* rhombohedral LaMg3Rh8 (space group R3m): r2SCAN color coordinate L* 85, a* coordinate in CIELAB color space -1, CIE b* 5, chroma (C*ab) 5
* cubic MgNiScZn (space group F-43m): r2SCAN color coordinate L* 73, a* coordinate in CIELAB color space 10, CIE b* 3, chroma (C*ab) 10
* ZrTa2Sn (space group Cmcm): r2SCAN color coordinate L* 77, a* coordinate in CIELAB color space 0.00, CIE b* 4, chroma (C*ab) 4
* cubic Au7Ge (space group Fm-3m): r2SCAN color coordinate L* 85, a* coordinate in CIELAB color space 5, CIE b* 13, chroma (C*ab) 14
* Mn3Ir (space group P4/mmm): r2SCAN color coordinate L* 78, a* coordinate in CIELAB color space 0.00, CIE b* 5, chroma (C*ab) 5
* Pd5CuSb (space group P4/mmm): r2SCAN color coordinate L* 81, a* coordinate in CIELAB color space 0.00, CIE b* 2, chroma (C*ab) 2
* rhombohedral LuMg3Rh4 (space group R-3m): r2SCAN color coordinate L* 77, a* coordinate in CIELAB color space -1, CIE b* 2, chroma (C*ab) 2
* LaMgSb2 (space group P4/nmm): r²SCAN+rVV10 color coordinate L* 66, a* coordinate in CIELAB color space 1, CIE b* -12, chroma (C*ab) 12
* monoclinic Nb6O (space group C2/m): r2SCAN color coordinate L* 80, a* coordinate in CIELAB color space 2, CIE b* 3, chroma (C*ab) 3
* tetragonal Co3HfSc2 (space group P4/mmm): r2SCAN color coordinate L* 73, a* coordinate in CIELAB color space -2, CIE b* -5, chroma (C*ab) 5
* tetragonal HfPdPt6 (space group P4/mmm): r2SCAN color coordinate L* 82, a* coordinate in CIELAB color space -5, CIE b* -3, chroma (C*ab) 5
* Pd5ZnAl2 (space group Pbam): r2SCAN color coordinate L* 84, a* coordinate in CIELAB color space 0.00, CIE b* 7, chroma (C*ab) 7